## tetragonal CeMnGe(001) surface (P4/nmm), Ce termination above Ge
DFT-r2SCAN results
work function Φ: 2.62 eV

## monoclinic ordered Hf0.75Ti0.25Si(100) surface (Pm), HfSi termination above HfSi and TiSi
DFT-r2SCAN results
work function Φ: 3.66 eV

## orthorhombic PdSi2(100) surface (Cmce), a half-occupied layer of Si termination above Pd
DFT-r2SCAN results
work function Φ: 4.90 eV

## Ta3WIr4 (Pmmm), (010) surface, ending in Ta2Ir2 over TaWIr2
DFT-r2SCAN results
work function Φ: 4.64 eV

## Sc3ZrCu4 (P4/mmm), (100) surface, ending in Sc3Zr over 4 Cu
DFT-r2SCAN results
work function Φ: 3.55 eV

## rhombohedral BaPt3(10-11) surface (R-3m), Pt termination above Ba
DFT-r2SCAN results
work function Φ: 3.68 eV

## Y5Ge3C (P63/mcm), (10-12) surface, ending in C over Ge
DFT-r2SCAN results
work function Φ: 2.94 eV

## BaScPd2Ga2 (P-3m1), (0001) surface, ending in half a plane of Ba over PdGa
DFT-r2SCAN results
work function Φ: 1.66 eV